Pu3Co in Cmcm, No. 63 by r2SCAN => spectral reflectance R(λ) at 450 nm 58 %, spectral reflectance R(λ) at 550 nm 59 %, spectral reflectance R(λ) at 633 nm 62 %, spectral reflectance R(λ) at 650 nm 63 %
MgScTa2N4 in P2/m, No. 10 by r2SCAN => spectral reflectance R(λ) at 450 nm 30 %, spectral reflectance R(λ) at 550 nm 55 %, spectral reflectance R(λ) at 633 nm 64 %, spectral reflectance R(λ) at 650 nm 66 %
Zr8C3N3S2 in P-3m1, No. 164 by r2SCAN => spectral reflectance R(λ) at 450 nm 37 %, spectral reflectance R(λ) at 550 nm 57 %, spectral reflectance R(λ) at 633 nm 60 %, spectral reflectance R(λ) at 650 nm 62 %
Pd6Au5Zn in Cmmm, No. 65 by r2SCAN => spectral reflectance R(λ) at 450 nm 53 %, spectral reflectance R(λ) at 550 nm 61 %, spectral reflectance R(λ) at 633 nm 65 %, spectral reflectance R(λ) at 650 nm 65 %